{"compound": "ordered SnS1.5Te0.5", "space_group": "P3m1, No. 156", "system": "+3% [1-100] uniaxial strain, lateral dimensions fixed", "method": "rev-vdW-DF2", "avg. NN distance rNN [Å]": 2.679, "shortest Te–X distance (X in the first shell) [Å]": 2.944, "maximum first-shell bond length around tellurium [Å]": 2.955}
{"compound": "Ti2CrMo", "space_group": "P4/mmm", "system": "on the lattice of V2CrMo", "method": "r²SCAN", "avg. NN distance rNN [Å]": 2.584, "average distance from the Ti site to its 8 nearest neighbors [Å]": 2.584}
{"compound": "Hf2Re3Fe", "space_group": "R-3m, No. 166", "system": "constrained to the Hf2Mn3Fe lattice", "method": "r²SCAN", "avg. NN distance rNN [Å]": 2.605, "average distance from the Re site to its 6 nearest neighbors [Å]": 2.482}
{"compound": "magnesia (MgO)", "space_group": "R3m, No. 160", "system": "constrained to the ZnO lattice", "method": "r²SCAN", "avg. NN distance rNN [Å]": 1.973, "average distance from the Mg site to its 4 nearest neighbors [Å]": 1.976}
{"compound": "Zr3GeO8", "space_group": "I-42m, No. 121", "system": "applied [001]–[110] shear of +2.4%", "method": "HSE", "avg. NN distance rNN [Å]": 1.936, "shortest Ge–X distance (X in the first shell) [Å]": 1.770, "maximum first-shell bond length around germanium [Å]": 1.772}
{"compound": "ScF3", "space_group": "P63/mmc", "system": "on the lattice of YF3", "method": "HSE", "avg. NN distance rNN [Å]": 2.188, "average distance from the Sc site to its 11 nearest neighbors [Å]": 2.440}
{"compound": "ordered In0.75Al0.25P0.5Sb0.5", "space_group": "P3m1, No. 156", "system": "constrained to the In3AlAs2Sb2 lattice", "method": "r²SCAN", "avg. NN distance rNN [Å]": 2.627, "average distance from the P site to its 4 nearest neighbors [Å]": 2.605}
{"compound": "PbCd3Te4", "space_group": "R3m", "system": "on the lattice of PbZn3Te4", "method": "HSE", "avg. NN distance rNN [Å]": 2.744, "average distance from the Cd site to its 4 nearest neighbors [Å]": 2.713}
{"compound": "RbScS2", "space_group": "P6_3/mmc, No. 194", "system": "constrained to the CsScS2 lattice", "method": "r²SCAN", "avg. NN distance rNN [Å]": 2.841, "average distance from the Rb site to its 6 nearest neighbors [Å]": 3.401}
{"compound": "Ca2Zn4AlGa3", "space_group": "C222", "system": "on the lattice of Ca2Zn4AlSn3", "method": "GGA-PBEsol", "avg. NN distance rNN [Å]": 2.753, "average distance from the Ga site to its 8 nearest neighbors [Å]": 2.881}
{"compound": "Sn3Cd3SSe5", "space_group": "P3m1, No. 156", "system": "constrained to the Pb3Cd3SSe5 lattice", "method": "r²SCAN", "avg. NN distance rNN [Å]": 2.736, "average distance from the Sn site to its 4 nearest neighbors [Å]": 2.907}
{"compound": "Pb5CdSe3Te3", "space_group": "P3m1, No. 156", "system": "-4.5% (11-20) biaxial strain, out-of-plane dimension fixed", "method": "HSE", "avg. NN distance rNN [Å]": 2.941, "shortest Pb–X distance (X in the first shell) [Å]": 2.923, "maximum first-shell bond length around lead [Å]": 3.154}
{"compound": "Mg2ZnSe2Te", "space_group": "I-4m2", "system": "+3.38% shear strain between [100] and [001]", "method": "HSE", "avg. NN distance rNN [Å]": 2.569, "shortest Te–X distance (X in the first shell) [Å]": 2.736, "maximum first-shell bond length around tellurium [Å]": 2.761}
{"compound": "ordered In0.4Ga0.6N", "space_group": "R3m, No. 160", "system": "+1% [11-20] uniaxial strain, lateral dimensions fixed", "method": "r²SCAN", "avg. NN distance rNN [Å]": 1.999, "shortest In–X distance (X in the first shell) [Å]": 2.104, "maximum first-shell bond length around indium [Å]": 2.180}
{"compound": "D022 VAl3", "space_group": "I4/mmm", "system": "+3.6% shear strain between [100] and [001]", "method": "r²SCAN", "avg. NN distance rNN [Å]": 2.640, "shortest V–X distance (X in the first shell) [Å]": 2.646, "maximum first-shell bond length around vanadium [Å]": 2.838}
{"compound": "AlGeSb", "space_group": "P-3m1, No. 164", "system": "constrained to the GaGeSb lattice", "method": "r²SCAN", "avg. NN distance rNN [Å]": 2.574, "average distance from the Al site to its 4 nearest neighbors [Å]": 2.609}
{"compound": "ordered Cs2RbSb0.5P0.5", "space_group": "P-6m2, No. 187", "system": "constrained to the Cs4K2SbP lattice", "method": "GGA-PBEsol", "avg. NN distance rNN [Å]": 3.582, "average distance from the Rb site to its 3 nearest neighbors [Å]": 3.449}
{"compound": "LiCrTe2", "space_group": "P-3m1, No. 164", "system": "120° spin spiral", "method": "GGA-PBEsol", "avg. NN distance rNN [Å]": 2.767}
{"compound": "Ga6As5Sb", "space_group": "P3m1", "system": "on the lattice of Al6As5Sb", "method": "r²SCAN", "avg. NN distance rNN [Å]": 2.471, "average distance from the Ga site to its 4 nearest neighbors [Å]": 2.496}
{"compound": "Ti3TaCo4Al4", "space_group": "Pmm2, No. 25", "system": "+1% (001) biaxial strain, out-of-plane dimension fixed", "method": "r²SCAN", "avg. NN distance rNN [Å]": 2.632, "shortest Ta–X distance (X in the first shell) [Å]": 2.625, "maximum first-shell bond length around tantalum [Å]": 2.847}
{"compound": "Ru4Rh3", "space_group": "I4/mmm, No. 139", "system": "constrained to the Ru4Pt3 lattice", "method": "r²SCAN", "avg. NN distance rNN [Å]": 2.692, "average distance from the Rh site to its 12 nearest neighbors [Å]": 2.742}
{"compound": "ordered Sn0.125Ge0.8125Si0.0625", "space_group": "P3m1, No. 156", "system": "applied [0001]–[11-20] shear of +1.8%", "method": "r²SCAN", "avg. NN distance rNN [Å]": 2.470, "shortest Si–X distance (X in the first shell) [Å]": 2.428, "maximum first-shell bond length around silicon [Å]": 2.475}
{"compound": "copper zinc tin sulfide (Cu2ZnSnS4)", "space_group": "Pmn2_1, No. 31", "system": "+2.4% (010) biaxial strain, out-of-plane dimension fixed", "method": "HSE", "avg. NN distance rNN [Å]": 2.377, "shortest Cu–X distance (X in the first shell) [Å]": 2.362, "maximum first-shell bond length around copper [Å]": 2.383}
{"compound": "LiLa2FeO6", "space_group": "R-3, No. 148", "system": "-3% (11-20) biaxial strain, out-of-plane dimension fixed", "method": "HSE", "remark": "not the ground state", "avg. NN distance rNN [Å]": 1.949, "shortest Li–X distance (X in the first shell) [Å]": 1.945, "maximum first-shell bond length around lithium [Å]": 1.980}